Calculated properties

r²SCAN run on aluminium nitride, Y_Al–Be_Al center, charge -1, atom: N with 1 Be at 1.74 Å, 2 Al at 1.83 Å and 1 Y at 2.13 Å, 1.7 Å from the defect finished: N Bader charge q (ground state) = -2.27 e, change in N Bader charge relative to the perfect crystal = 0.13 e
r2SCAN on r2SCAN+rVV10 geometries run on HfO2(001) (monoclinic, fluorinated, bridging F: 7.6 nm⁻²), N atom (bonded to N and O) of intact adsorbed N2O, θ = 0.95 nm⁻² (remark: one of several forms of this termination; the surface is metastable, as it has a lower form; less sure, as electrons probably drifted into a level that the hole pulls down) finished: Bader charge on core-ionised N, counting the hole's positive charge = -0.38 e, ΔN_Bader of the adsorbate (core-hole state minus ground state, overestimates charge transfer) = 0.32
r²SCAN run on cubic boron nitride, Mg_B–C_B center, q = 0 finished: Bader charge on a single N atom at 1.0 Å from the defect centre = -1.83 e, average partial charge from Bader analysis of 2 nitrogen atoms 2.0 Å away from the defect center = -1.76 e, average partial charge from Bader analysis of 2 boron atoms 2.2 Å away from the defect center = 2.20 e, average partial charge from Bader analysis of 2 nitrogen atoms 2.2 Å away from the defect center = -2.24 e, Bader charge on a single N atom at 2.7 Å from the defect centre = -1.78 e, average partial charge from Bader analysis of 2 boron atoms 2.9 Å away from the defect center = 2.19 e
r2SCAN on r2SCAN+rVV10 geometries run on α-cristobalite SiO2(101) surface with 2.4 OSi(CH3)3 and 2.4 OH groups per nm², N atom (in a molecule with no bond to the surface; bonded to 2 H and C; accepting an H bond from O, donating 2 H bonds to O) of intact adsorbed (3-aminopropyl)triethoxysilane, θ = 0.61 nm⁻² (remark: one of several forms of this termination) finished: ground-state q_Bader(N) = -1.21 e, Bader charge on core-ionised N, counting the hole's positive charge = -1.23 e, ΔN_Bader of the adsorbate (core-hole state minus ground state, overestimates charge transfer) = 0.15
r²SCAN run on excess nitrogen atom in a-Ta50Si20N30, in one cell, at the most stable site, with nearby atoms Si 1.72, Ta 2.03, Ta 2.15, Ta 2.16 Å away (remark: a learned potential made the glass) finished: Bader effective charge of N = -1.90 e, approximate partial volume of N = 8.5 Å³, greatest distance moved by a host atom (one of the silicon atoms) = 0.55 angstrom
r2SCAN on r2SCAN+rVV10 geometries run on clean GaN(10-10), surface N atom (bonded to 3 Ga, and to F of the adsorbate; 0.1 Å below the adsorbate-free surface's top heavy atom) beside reacted SF6 (split into F3S (on N), F (on N) and 2 × F (on Ga)), θ = 1.01 nm⁻² (remark: other products may be lower; less sure, as electrons probably drifted into a level that the hole pulls down) finished: Bader charge on core-ionised N, counting the hole's positive charge = -0.68 e
r²SCAN run on orthorhombic Hf0.5Zr0.5O2 sandwiched between two TiN(111) electrodes with 5.6 extra O/nm², N atom (bonded to 6 Ti at 2.05 to 2.11 Å; 3.0 Å from the defect's centre; 1.1 Å into the electrode from the electrode's outer plane that the polarization points towards) at F on N's site (1.0 Å into the electrode from the electrode's outer plane that the polarization points towards) in a stack (remark: one small model of the interface; the oxide has a head-to-head domain wall) finished: q_Bader(N) in the ground state = -1.95 e
r2SCAN on r2SCAN+rVV10 geometries run on β-Si3N4(10-10) surface with 4.5 NH2 and 4.5 NH groups per nm², surface N atom (bonded to 2 H and Si, and to In of the adsorbate; donating 2 H bonds to N; 0.1 Å above the adsorbate-free surface's top heavy atom) beside intact adsorbed InMe3, θ = 0.76 nm⁻² finished: ground-state q_Bader(N) = -1.68 e, Bader charge on core-ionised N, counting the hole's positive charge = -1.48 e